Computed values

luzonite Ga3AlAs4 (space group P-43m) / HSE06 hybrid DFT / theoretical band gap: 1.7 eV [lab value: Ga0.75Al0.25As (alloy, F-43m): band gap = 1.81 eV (film, 300 K, direct, reflectivity)]
Y6Mg5Sn (space group Cmmm), (010) surface / r2SCAN meta-GGA / electron work function: 3.8 eV
Cu5Ga9Se16 (space group #115) / r2SCAN meta-GGA / shear modulus G: 30 GPa / elastic modulus: 76 GPa
Zr2TiC3 (space group P-3m1) / r2SCAN meta-GGA / average volume per atom: 12 Å³ per atom
CaBe2Ge2-type LaPt2Ge2 / r2SCAN+rVV10 / mass per unit volume: 11.64 g cm⁻³ / formation energy with respect to competing phases: 11 meV atom⁻¹ / atomisation energy per atom: 5.95 eV per atom / DOS(E_F): 0.53 per eV per atom
YSc2Si4 (space group #63) / r2SCAN meta-GGA / net magnetic moment μ: 0.0 μB per atom
La5In2Ge (space group #55) / r2SCAN meta-GGA / average volume per atom: 32 Å³ per atom
tin niobate (space group #15) / r2SCAN meta-GGA / theoretical minimum direct band gap: 2.04 eV